Computed values

When an adlayer of OH on Ir(211) (1.09 nm² cell) is calculated with optB88-vdW//rev-vdW-DF2, the mean formation energy per adsorbate (0.9 per nm², against H2O(g) and H2(g)) is -0.71 eV, the mean formation energy per adsorbate (3.7 per nm², against H2O(g) and H2(g)) is -0.55 eV, the mean formation energy per adsorbate (5.5 per nm², against H2O(g) and H2(g)) is -0.46 eV, the mean formation energy per adsorbate (12.8 per nm², against H2O(g) and H2(g)) is -0.25 eV, the mean formation energy per adsorbate (14.6 per nm², against H2O(g) and H2(g)) is -0.15 eV and the mean formation energy per adsorbate (16.4 per nm², against H2O(g) and H2(g)) is -0.06 eV. When an adlayer of atomic O on Sc/Si-terminated ScSi(010) (axes c < a < b) (1.16 nm² cell) is calculated with rev-vdW-DF2 (remark: not checked against measurements; the surface itself rearranges; lies above a mixture of thinner and denser layers in rev-vdW-DF2; the program warned about an electronic state), the mean formation energy per adsorbate (2.6 per nm², against O2(g)) is -4.14 eV, the mean formation energy per adsorbate (9.5 per nm², against O2(g)) is -4.23 eV and the mean formation energy per adsorbate (12.0 per nm², against O2(g)) is -4.29 eV. When the CHC adsorbate layer on the Si termination of ZrSi₂(021) (axis convention c < a < b) (lateral cell area: 0.92 nm²) is calculated with r2SCAN+rVV10//rev-vdW-DF2 (remark: not checked against measurements; the surface itself rearranges), the mean formation energy per adsorbate (9.8 per nm², against CH4(g) and H2(g)) is 3.49 eV and the mean formation energy per adsorbate (12.0 per nm², against CH4(g) and H2(g)) is 3.81 eV. We ran optB88-vdW//rev-vdW-DF2 on atomic H adsorbed on Ni-terminated δ-Ni₂Si(100) (axes b < a < c) (lateral cell area: 1.05 nm²) (remark: not checked against measurements) and found that its mean formation energy per adsorbate (1.0 per nm², against H2(g)) is -0.22 eV, its mean formation energy per adsorbate (3.8 per nm², against H2(g)) is -0.25 eV, its mean formation energy per adsorbate (7.6 per nm², against H2(g)) is -0.20 eV, its mean formation energy per adsorbate (11.5 per nm², against H2(g)) is -0.17 eV and its mean formation energy per adsorbate (13.4 per nm², against H2(g)) is -0.13 eV.